HISS run on bixbyite In2O3 (Ia-3), N on O's site next to a vacancy of In, on the In site with 6 O neighbours at a mean 2.19 Å, net spin 1 μB at charge +1 and 2 μB at charge 0, in a metastable form at charge +1 (remark: one charge is never the lowest (negative U); the host also self-traps holes; from an extrapolated curve; such barriers missed their lab check, and real ones can be far lower) finished: classical capture barrier from the configuration-coordinate curves (hole capture at charge 0) = 0.07 eV
r2SCAN ΔSCF on r2SCAN+rVV10 geometries run on α-cristobalite SiO2(101) with 4.9 single silanols per nm², O atom (in C5H15N2O3Sn; bonded to 2 O) of the adsorbed product of the step O-SnMe(NMe2)2* + O3 → O-Sn(NMe2)2(OOOMe)* (earlier: SnMe(NMe2)3 binds at O-H and loses NMe2 as HNMe2), coverage 0.61 per nm² (remark: not checked against measurements; the product may have lower forms) finished: initial-state part of the O 1s shift (relative to O bonded to 2 O in gaseous O3) = -4.39 eV
all-electron r2SCAN ΔSCF on r2SCAN+rVV10 geometries run on gaseous chlorine trifluoride (ClF3), Cl atom (bonded to 3 F), free molecule finished: core-level Cl 2p3/2 binding-energy shift (relative to Cl bonded to H in gaseous HCl) = 5.20 eV
RPBE//rev-vdW-DF2 run on CH3OH on Ru(0001) with 9.8 preadsorbed O atoms per nm², surface cell area 1.02 nm² (remark: the same calculation in rev-vdW-DF2 missed its lab check on clean surfaces) finished: adsorption energy (negative if bound) = -0.33 eV, change in adsorption energy from the clean surface (positive if weaker) = -0.21 eV
DD-r2SCAN run on beta-Ga2O3 (C2/m), Ti on Ga's site next to interstitial H, on the Ga site with 6 O neighbours at a mean 2.00 Å, net spin 0 μB at charge +2 and 1 μB at charge +1, in a metastable form at charge +1 (remark: the pair isn't bound at some charges; such barriers missed their lab check, and real ones can be far lower) finished: classical capture barrier from the configuration-coordinate curves (electron capture at charge +2) = 0.12 eV, Marcus capture barrier (electron capture at charge +2) = 0.12 eV
rev-vdW-DF2//r2SCAN+rVV10 run on fluorinated MgO(111) (13.1 bridging F nm⁻²) with 6.6 HF nm⁻² adsorbed, removal of one surface atom as MgF2(g), 0.92 nm² surface cell (remark: not checked against measurements; a rebuilt layer, which a real surface needn't reach; an upper bound) finished: removal energy (at the easiest site found, with any ligands taken from the surface) = 4.18 eV
r2SCAN+rVV10 with HSE06 band edges run on cadmium(II) telluride, rhodium-on-cadmium substitution, Δμi = 0 for all elements, relative to the elemental phases (remark: not checked against measurements) finished: formation energy with Fermi level in mid gap = 2.10 eV, most stable charge with Fermi level in mid gap = 0.00 e
r2SCAN+rVV10//rev-vdW-DF2 run on Si3H8* → SiH3SiH2* + SiH3* over NiSi(111) terminated by Ni and Si, cyclopentadienyl precoverage 1.9 nm⁻², surface cell area 1.54 nm² (remark: the same calculation in rev-vdW-DF2 missed its lab check on clean surfaces' barriers; the clean surface's cell may differ in width) finished: energy of the transition state less that on the clean surface, both relative to the gas = 0.33 eV
ωB97X-D3(BJ) run on gaseous NbCl5(thf), name: pentachloro(tetrahydrofuran)niobium finished: largest Cl-Nb-O angle = 180 degrees
PBEsol ΔSCF on r2SCAN+rVV10 geometries run on clean 4H-SiC (11-20), N atom (bonded to 2 C, and to Si of the surface) of intact adsorbed pyridine, surface coverage 0.93 nm⁻² finished: core-level N 1s binding energy (from the vacuum level of the adsorbate-free surface, calibrated to one measured line) = 403.12 eV
r²SCAN run on O vacancy with added H and Cl near the interface of SiO2 on Si0.75Ge0.25(001) strained to Si, d_int = 0.3 Å (in Si0.75Ge0.25, from interface #1) (remark: one site in one model; not checked against measurements) finished: passivation reaction energy (negative if exothermic) exchanging atoms with H2 molecules and Cl2 molecules (Fermi level at mid-gap of Si0.75Ge0.25) = -1.99 eV, passivation reaction energy (negative if exothermic) from HCl (Fermi level at mid-gap of Si0.75Ge0.25) = -1.02 eV
HSE06 ΔSCF on r2SCAN+rVV10 geometries run on amorphous InGaZnO4 with 6.9 OH groups/nm², C atom (in C5H14NOSn; bonded to 3 H and C; one of 2 alike) of the adsorbed product of the step O-Sn(iPr)(NMe2)2* + H2O → O-Sn(iPr)(NMe2)(OH)* + HNMe2 (earlier: Sn(iPr)(NMe2)3 binds at O-H and loses NMe2 as HNMe2), surface coverage 0.86 nm⁻² (remark: not checked against measurements; one small patch, and a learned potential made the glass; the surface is metastable, as it has a lower form; the product may have lower forms) finished: core-level C 1s binding-energy shift (relative to C bonded to 3 H and C in gaseous Sn(iPr)(NMe2)3) = -0.45 eV
HSE06 on r2SCAN+rVV10 geometries run on tetragonal P42/nmc Hf0.5Zr0.5O2 co-doped with Sc on 6.25% of cation sites and H on 3.12% of anion sites, zero external stress, random alloy modelled by one Hf15Zr15Sc2O62H2 SQS (remark: not checked against measurements) finished: highest filled level relative to the polar Pca21 phase's (aligned at the anions) = 0.04 eV, lowest empty level relative to the polar Pca21 phase's (aligned at the anions) = -0.20 eV
ωB97M-V/SMD//B3LYP-D4 run on the aqueous cleavage of the Si-C bond of SiF3-C6H5 (a cluster model of a low-k film, as made or after a plasma) by water, 3 further explicit waters, in pure water, associative path (remark: this method missed its lab check; the change with temperature is unreliable) finished: Gibbs energy barrier at 80 °C (largest rise from the reactants or any minimum reached first) = 130.4 kJ/mol, log10 of the Eyring rate per bond in s⁻¹ (80 °C, in pure water) = -6.4, Gibbs energy barrier at 160 °C (largest rise from the reactants or any minimum reached first) = 143.4 kJ/mol, log10 of the Eyring rate per bond in s⁻¹ (160 °C, in pure water) = -4.3
r2SCAN with a full core hole run on amorphous indium-zinc oxide (1:5 In:Zn), mean spectrum of 8 random O atoms, quenched, defect-free, sample ID 4, 1 eV broadening applied, energy calibrant: measured ZnO peak (remark: such values missed their lab check; a learned potential made the glass) finished: onset of the O K-edge absorption (where the cross-section reaches 0.25 Mb) = 531.78 eV, centroid of the O K-edge absorption (over 528 to 548 eV) = 538.66 eV, peak energy of the O K-edge absorption (1st of 2 peaks) = 534.9 eV, peak energy of the O K-edge absorption (2nd of 2 peaks) = 538.2 eV
DD-PBE0 run on H at an interstitial site in amorphous Ga-Zn oxide (Ga:Zn = 2:1 at. ratio), structure 7, 168 atoms per cell (remark: a learned potential made the glass; the activation energy is too high, to judge by measurements) finished: long-range migration barrier from the deepest site (charge +1) = 1.12 eV
r2SCAN on HSE06 geometries run on baddeleyite (zirconium(IV) oxide), gallium-aluminum pair (Ga_Zr–Al_Zr), charge -1, spin 1/2, about C1 symmetry, nucleus: Zr with 7 O at 2.05 to 2.35 Å, 4.89 Å from the atom with the most spin (remark: this charge is never the stable one; the isotropic part is numerically unsure by about 3 MHz; the isotropic part lacks core polarization; in a test radical the isotropic part was over 25% off the all-electron value) finished: isotropic ⁹¹Zr hyperfine coupling a = -2.70 MHz
HSE06 ΔSCF on r2SCAN+rVV10 geometries run on HfO2(-111) (monoclinic, clean surface), surface O atom (bonded to 2 Hf, and to Si of the adsorbate; 0.1 Å above the adsorbate-free surface's top heavy atom) beside reacted SiMeCl3 (split into CH3Cl2Si (on Hf and O) and Cl (on Hf)), surface coverage 0.76 nm⁻² (remark: its lab check passed, but had no case like this; other products may be lower) finished: core-level O 1s binding energy (from the vacuum level of the adsorbate-free surface, calibrated to one measured line) = 536.88 eV, core-level O 1s binding-energy shift (relative to the substrate's own line) = 1.40 eV
DD-r2SCAN run on beta-trisilicon tetranitride, hydrogen-vacancy pair (H_i–V_N), N site surrounded by 3 Si atoms averaging 1.74 Å away, m_tot(q = -1) = 1 μB, m_tot(q = -2) = 0 μB, q = -1 not in its ground-state configuration (remark: one charge is never the lowest (negative U); such values missed their lab check) finished: vertical emission energy if radiative (electron capture at charge -1) = 1.84 eV, vertical photoionization energy (electron release from charge -2) = 4.02 eV, vertical emission energy if radiative (hole capture at charge -2) = 2.93 eV, vertical photoionization energy (hole release from charge -1) = 5.11 eV
ωB97M-V/SMD//B3LYP-D4 run on HF-induced Si–O bond scission in Si(CH3)(OH)2–OSiH3 (low-k OSG cluster model) in water, 1 extra explicit H2O, 1 M etchant, associative mechanism (remark: this method missed its lab check; the change with temperature is unreliable) finished: Gibbs energy barrier at 80 °C (largest rise from the reactants or any minimum reached first) = 95.3 kJ/mol, log10 of the Eyring rate per bond in s⁻¹ (80 °C, 1 mol/L of etchant) = -1.2
ωB97M-V/SMD//B3LYP-D4 run on Si-C oxidation in Si(OH)F2-CH2SiH3 (SiC or SiCO cluster model) by H2O2, aqueous, microsolvated by 3 additional H2O, c(etchant) = 1 mol/L, oxidation in multiple steps (remark: this method missed its lab check) finished: electronic energy of the reactant complex relative to the separated reactants = -33.8 kJ/mol, electronic energy of the first transition state relative to the separated reactants (Si-O forms and H transfer) = 1.4 kJ/mol, electronic energy of the intermediate relative to the separated reactants (adduct) = -9.3 kJ/mol, electronic energy of the product complex relative to the separated reactants = -357.5 kJ/mol
optB88-vdW//rev-vdW-DF2 run on CH3CH2OH adsorbed on Ir(111) precovered with 2.9 PF3 per nm², 1.03 nm² cell (remark: the same calculation in rev-vdW-DF2 missed its lab check on clean surfaces) finished: adsorption energy (negative if bound) = -0.93 eV, change in adsorption energy from the clean surface (positive if weaker) = -0.11 eV
HISS run on O at an interstitial site in amorphous In-Zn oxide (In:Zn = 2:1 at. ratio), site whose q = 0 relaxed structure is a peroxide, In–O distances 2.21 and 2.37 Å to one O and 2.18 and 2.18 Å to its partner, n-type limit with EF at the CBM, ½O2 reservoir (remark: a learned potential made the glass; not checked against measurements, and a related check on crystals missed; one site in one model; includes a lasting rearrangement of the glass) finished: formation energy (charge 0) = 0.48 eV, formation energy (charge -2) = -1.65 eV
r2SCAN with half a core hole run on amorphous In-Ga-Zn oxide (In:Ga:Zn = 4:1:1), O atom (neighbours In at 2.12 Å (which has 6 O), In at 2.15 Å (4 O), In at 2.22 Å (6 O), In at 2.33 Å (5 O); 2.38 Å from the defect) at an O vacancy (charge 0; the missing O was bonded to 4 In; nearest metals In at 1.6 Å, In at 1.9 Å, In at 2.0 Å, In at 2.7 Å and In at 3.6 Å) (remark: such values missed their lab check; a learned potential made the glass) finished: shift of the onset of the O K-edge absorption (relative to the same atom without the defect) = -0.84 eV, shift of the centroid of the O K-edge absorption (relative to the same atom without the defect) = -0.44 eV
r²SCAN run on iridium monosilicide (Pnma, orthorhombic), indium-on-iridium substitution finished: Bader charge of In = 0.73 e, magnetic moment of In = 0 μB, relaxation volume = 9.5 Å³, shortest In-Si distance = 2.61 Å, shortest In-Ir distance = 2.72 Å
r2SCAN+rVV10//rev-vdW-DF2 run on layer of adsorbed CH3C on aluminum-terminated NiAl (100), surface cell area 1.0 nm² (remark: not checked against measurements) finished: mean formation energy per adsorbate (7.0 per nm², against CH4(g) and H2(g)) = 2.24 eV, mean formation energy per adsorbate (8.0 per nm², against CH4(g) and H2(g)) = 2.30 eV
r2SCAN molecular dynamics run on BN (F-43m), recoiling B atom, bonded to 4 N, 184-atom cell at 0 K, kicked along [-1 0.15 0.55], 46° from pointing at a bonded neighbour, on a line that passes 0.7 Å from the N atom 2.9 Å ahead finished: greatest kinetic energy of any other atom (after a recoil of 11.9 eV) = 1.3 eV, greatest kinetic energy of any other atom (after a recoil of 14.3 eV) = 1.2 eV, greatest kinetic energy of any other atom (after a recoil of 17.2 eV) = 1.8 eV, greatest kinetic energy of any other atom (after a recoil of 20.6 eV) = 2.6 eV, greatest kinetic energy of any other atom (after a recoil of 24.8 eV) = 2.8 eV, greatest kinetic energy of any other atom (after a recoil of 29.7 eV) = 5.2 eV
rev-vdW-DF2 with HSE06 band edges run on tungstia (P2_1/c, monoclinic), bismuth-on-tungsten substitution, Δμi = 0 for all elements, relative to the elemental phases (remark: not checked against measurements) finished: formation energy with Fermi level in mid gap = 7.64 eV, most stable charge with Fermi level in mid gap = -1 e
LC-ωPBE-D3(BJ)/SMD//B3LYP-D4 run on cleavage of the Si-N bond in Si(OH)3-NHSiH3 (a Si3N4 model cluster) by aqueous F⁻, associative attack at 1 molar etchant, with 4 more water molecules included explicitly (remark: this method missed its lab check) finished: Gibbs energy of the reactant complex relative to the separated reactants (25 °C) = 17.8 kJ/mol, Gibbs energy of the first transition state relative to the separated reactants (Si-F forms, 25 °C) = 46.5 kJ/mol, Gibbs energy of the first intermediate relative to the separated reactants (adduct, 25 °C) = 33.2 kJ/mol, Gibbs energy of the second transition state relative to the separated reactants (H transfer, 25 °C) = 61.6 kJ/mol, Gibbs energy of the second intermediate relative to the separated reactants (adduct, 25 °C) = 51.6 kJ/mol, Gibbs energy of the third intermediate relative to the separated reactants (adduct, 25 °C) = 35.9 kJ/mol
PBEsol run on Sr/Si co-substituted wurtzite AlN with cation-site fractions of 4.17% Sr and 4.17% Si, stress-free, one Al44Sr2Si2N48 SQS, homogeneous ferroelectric reversal along the path through the layered-hexagonal nonpolar reference (remark: the same calculation in r2SCAN+rVV10 missed its lab check; real films switch at far lower fields) finished: intrinsic coercive field from the path's steepest slope (forward) = 31.0 MV/cm, intrinsic coercive field from the path's steepest slope (backward) = 31.8 MV/cm
LC-ωPBE-D3(BJ)/SMD//B3LYP-D4 with no outer waters run on aqueous conversion of [La(H2PO4)2(H2O)7]⁺ (tricapped trigonal prismatic, singlet, ligand bound by 2 phosphoryl O, protonated at phosphoryl O ×4) to [La(H2PO4)2(H2O)6]⁺ (square antiprismatic, singlet, ligand bound by 2 phosphoryl O, protonated at phosphoryl O ×4), balanced by liquid water; ligand, in any protonation state: phosphate (remark: not checked against measurements) finished: standard Gibbs energy change at 25 °C = -13.9 kJ/mol
HSE06 (partly with r2SCAN force constants) + T-matrix run on gallium mononitride, tantalum interstitial, q = +3 (remark: not checked against measurements; the defect's scattering is probably a little low; a charged defect's resonance can depend on the cell's size; rough, as a distortion around the defect is nearly unstable) finished: lowest resonant phonon-scattering frequency (sharp or broad, from the scattering phase shifts) = 1.1 THz